{"formula": "In2GaAlO6", "sg": "P-6m2", "case": "+1.5% biaxial strain in the (11-20) plane", "xc": "DFT-PBE", "strain normal to the (11-20) plane [%]": -1.353}
{"formula": "tetragonal Al2FeLa3O9", "sg": "P4/mmm", "xc": "DFT-PBEsol", "density of states within about 0.4 eV of the Fermi level [states/eV per atom]": 0.185, "spin polarisation near the Fermi level [%]": -59.02}
{"formula": "trigonal Lu2NAs", "sg": "P3m1", "xc": "DFT-PBEsol", "mean electron effective mass [electron masses]": 0.25}
{"formula": "monoclinic VNb2TaO10", "sg": "Pm", "case": "uniaxially strained by +2.4% along [010], zero transverse strain", "xc": "DFT-PBE", "energy relative to the unstrained cell [meV/atom]": 6.454, "uniaxial stress, positive in tension [GPa]": 6.517}
{"formula": "orthorhombic Ni2LaDyC4", "sg": "Amm2", "case": "(001) biaxial strain, ε = -1.2%", "xc": "SevenNet-l3i5 (machine-learned potential)", "energy relative to the unstrained cell [meV/atom]": 2.494, "mean in-plane stress, positive in tension [GPa]": -2.574}
{"formula": "211 MAX phase AlZr2C", "xc": "DFT-PBEsol", "volume [Å³ per atom]": 17.1}
{"formula": "cubic GdBa", "sg": "Pm-3m", "case": "(001) biaxial strain, ε = -2%", "xc": "DFT (LDA)", "remark": "doubtful", "density of states within about 0.2 eV of the Fermi level [states/eV per atom]": 3.466, "spin polarisation near the Fermi level [%]": -49.95}
{"formula": "SnAsBr", "sg": "P3m1", "xc": "PET-MAD-S 1.6 (machine-learned potential)", "remark": "doubtful: it includes the strain energy of another functional's geometry", "formation energy [eV per atom]": -0.25}
{"formula": "tetragonal SnHfSr2O6", "sg": "P4/mmm", "xc": "DFT-PBEsol", "formation energy [eV per atom]": -2.85}
{"formula": "monoclinic Ir2TiHfSi4", "sg": "Pm", "case": "-2% [010] uniaxial strain", "xc": "rVV10", "volume [Å³ per atom]": 15.1}
{"formula": "monoclinic NiPdCo2", "sg": "P2_1/m", "xc": "EAM (force field)", "remark": "without LO-TO splitting", "highest zone-center phonon frequency [cm⁻¹]": 286}
{"formula": "rhombohedral NbTaLi2O6", "sg": "R3", "case": "(11-20) biaxial strain, ε = +0.5%", "xc": "DFT-PBE", "lattice constant c [Å]": 14.03, "density [g/cm³]": 5.833, "mean distance to the nearest neighbour [Å]": 1.939, "shortest distance from Ta to its first shell of neighbours [Å]": 1.908, "longest distance from Ta to its first shell of neighbours [Å]": 2.131, "strain normal to the (11-20) plane [%]": -0.305}
{"formula": "Fe3RhCo2", "sg": "Pmma", "case": "+1.6% uniaxial strain along [001], other dimensions held", "xc": "DFT-PBE", "mean distance to the nearest neighbour [Å]": 2.500, "shortest distance from Co to its first shell of neighbours [Å]": 2.463, "longest distance from Co to its first shell of neighbours [Å]": 2.990}
{"formula": "orthorhombic cesium tetrabromozincate (Cs2ZnBr4)", "sg": "Pnma", "case": "+1.5% [010] uniaxial strain", "xc": "DFT (r2SCAN)", "calculated smallest direct gap [eV]": 4.581}
{"formula": "trigonal Zn3SSe2", "sg": "P3m1", "case": "uniaxially strained by +1% along [1-100], zero transverse strain", "xc": "PBE+D3(BJ)", "mean electron effective mass [electron masses]": 0.12}
{"formula": "cubic Cr3Ge", "sg": "Pm-3n", "case": "(001) biaxial strain, ε = +1%", "xc": "DFT-PBE", "density [g/cm³]": 7.768, "mean distance to the nearest neighbour [Å]": 2.364, "shortest distance from Cr to its first shell of neighbours [Å]": 2.279, "longest distance from Cr to its first shell of neighbours [Å]": 2.830, "strain normal to the (001) plane [%]": -0.587, "measured": "unstrained Cr3Ge (cubic, Pm-3n): density = 7.68 g/cm³ (theoretical)"}